Simulation summary

Calculations on the reaction HCOOH* → HCOO* + H* on Rh(111) precovered with 1.3 (Cp) per nm² (1.57 nm² cell) with harmonic transition-state theory on r2SCAN+rVV10//rev-vdW-DF2 (remark: the same calculation in rev-vdW-DF2 missed its lab check on clean surfaces' barriers; any barrier to entering the layer is left out; the slab's lower magnetic state isn't used) yield a log10 of the reaction probability per collision from the gas (300 °C, if the layer doesn't block it) of 0.0.